Simulation summary

We ran DFT (PBEsol) on cubic HfO2 (Fm-3m) (remark: doubtful: it includes the strain energy of another functional's geometry) and found that its energy relative to the Pca21 phase is 52.06 meV/atom.